formula	space group	functional	result
AuGe3Te4	Amm2	r²SCAN+rVV10	interband ε2 (3 eV) 14; interband ε2 (5 eV) 2.5
La2Rh3AuSb4	P-4m2	r2SCAN meta-GGA	states at Fermi level with spin-orbit coupling 0.39 per eV per atom